First-principles data

Task: estimate the r2SCAN result for CaNi2Sn (Pmma).
Answer: ε1 at 633 nm -6.5 and imaginary part of the dielectric constant at a wavelength of 633 nm 13